First-principles data

At the RPBE//rev-vdW-DF2 level, the CH₃CH(CH₃)OH* → CH₃CH(CH₂)OH* + H* step on ruthenium(0001) carrying 3.1 preadsorbed N,N'-dimethylacetamidinate (Me-amd) ligands per nm² (1.59 nm² cell, Me-amd: N,N'-dimethylacetamidinate) (remark: the barrier may be too high, as the path starts above the reactants' lowest state; the reactant is unbound in this method, so this means little) shows an ETS − EIS, with the adsorbed reactant as initial state of 2.60 eV.

At the optB88-vdW//rev-vdW-DF2 level, the dissociation of adsorbed SiH(CH₃)₃ into adsorbed Si(CH₃)₃ and H on O-precovered Mo(110) (10.7 O atoms per nm²) (slab area 1.12 × 10⁻¹⁴ cm² per cell) (remark: the same calculation in rev-vdW-DF2 missed its lab check on clean surfaces' barriers; the layer has a lower arrangement that the search missed; the barrier may be too high, as the path starts above the reactants' lowest state; the saddle has no imaginary mode on a rigid slab) shows an ETS − EIS, with the adsorbed reactant as initial state of 0.97 eV.

At the RPBE//rev-vdW-DF2 level, the elementary step cyclo[C(CH₂CH₃)(O)CHCHCHCH]* → (EtCp)* + O* over Ir(100) shows an ETS − EIS, with the adsorbed reactant as initial state of 0.61 eV.